Calculated properties

formula; system; functional; remark; result
MoF6 adsorbed on Si0.5Ge0.5(100)-(2×1), with one H on each dimer atom; coverage 0.82 per nm², intact; rev-vdW-DF2//r2SCAN+rVV10; "not checked against measurements; the gap nearly closes, so it's sensitive to the cell and method; one random arrangement of the alloy; at best metastable, as a reacted form is lower in r2SCAN+rVV10"; electronic adsorption energy ΔE_ads, exothermic negative -0.59 eV
SiHCl3 on the wurtzite ZnO(10-10) facet, hydroxylated with 3.0 terminal and 3.0 bridging OH per nm² and carrying 3.0 H2O per nm²; coverage 0.75 × 10¹⁴ cm⁻², molecular state; rev-vdW-DF2//r2SCAN+rVV10; "not checked against measurements; at best metastable, as a reacted form is lower in r2SCAN+rVV10; a bond of the surface opens"; electronic adsorption energy ΔE_ads, exothermic negative -0.68 eV
adsorbed H2O on Mo(110); -; optB88-vdW//rev-vdW-DF2; the same calculation in rev-vdW-DF2 missed its lab check; adsorbate binding energy (negative = attractive) -0.69 eV
Si2H6 adsorbed on the Si-terminated CoSi2(111) surface; -; RPBE//rev-vdW-DF2; "the same calculation in rev-vdW-DF2 missed its lab check; an adsorbed state has a lower form, perhaps behind a barrier"; "adsorbate binding energy (negative = attractive) 0.19 eV; energy of formation from SiH4(g) and H2(g) 0.31 eV"
Ni(iPr-amd)2 adsorbed on Al/Ni-terminated NiAl(110) precovered with 0.6 iPr-amd per nm²; 1.64 nm² cell, iPr-amd: N,N'-diisopropylacetamidinate; r2SCAN+rVV10//rev-vdW-DF2; the same calculation in rev-vdW-DF2 missed its lab check on clean surfaces; adsorbate binding energy (negative = attractive) -1.15 eV
EtSH adsorbed on TiN(111), with a full layer of NH in the places of the next N; coverage 1.08 per nm², intact; r2SCAN+rVV10; "not checked against measurements; an idealized termination"; electronic adsorption energy ΔE_ads, exothermic negative -0.43 eV
Al(C2H5)2(hfac) adsorbed on Al-terminated θ-CuAl2(001); hfac: hexafluoroacetylacetonate; RPBE//rev-vdW-DF2; the same calculation in rev-vdW-DF2 missed its lab check; "adsorbate binding energy (negative = attractive) -0.54 eV; reaction energy of formation from solid aluminum and the gases CH4, H2O, HF and H2 12.44 eV"
CH3 adsorbed on hydroxylated anatase TiO2(001), with 4.7 terminal OH per nm²; coverage 0.78 per nm², intact; RPBE-D3//r2SCAN+rVV10; "not checked against measurements; a self-trapped state could be lower; the gap nearly closes, so it's sensitive to the cell and method; the real surface's reconstruction is left out"; electronic adsorption energy ΔE_ads, exothermic negative -1.32 eV